Simulation summary

compound & space group & functional & V/N [Å³ per atom] \\
\hline
LaTiTaN₄ & P2₁/c, #14 & r²SCAN & 12.4 \\
ScTa₂Mo₂Co₁₀Zn₅ & I4/mmm, #139 & r²SCAN & 12.8 \\